DFT results

| crystal | symmetry | case | functional | remark | result |
|---|---|---|---|---|---|
| LiAlSi | F-43m | neutral Al vacancy, 48-atom cell, from the pure elements | optB86b-vdW | doubtful: it includes the strain energy of another functional's geometry | defect formation energy 2.73 eV |
| CaTi2Ir2 | I4/mmm | (100)-oriented surface, 6.3 Å film | r2SCAN+SOC | doubtful: it includes the strain energy of another functional's geometry | specific surface energy 1.81 J m⁻² |
| UCu2P2 | P-3m1 | (11-20)-oriented surface, 3.8 Å film | PBEsol+D3(BJ)-ATM | doubtful: it includes the strain energy of another functional's geometry | specific surface energy 1.84 J m⁻² |
| Fe2PdNi6 | - | (001) film, about 7 Å thick (on the ordered crystal's own axes) | SOGGA | - | magnetization M 1.13 μB/atom |
| Sr2NiO3Cl | - | (100) film, about 8 Å thick, with V for the outermost Ni | HSE12 | - | highest spin magnetic moment among all atomic sites 1.691 μ_B |
| YFeF6 | C2/m | (100)-oriented surface, 7.9 Å film | HSE06 | - | magnetization M 0.62 μB/atom |
| Sb2S3 | P2_1/m | free-standing 2D crystal, 2 layers | HSE06+D3(BJ) | - | ionisation energy 5.42 eV |
| AgF2H | R-3m | neutral Ag vacancy (V_Ag), 32-atom cell, from the pure elements | r2SCAN | - | defect formation energy 0.89 eV |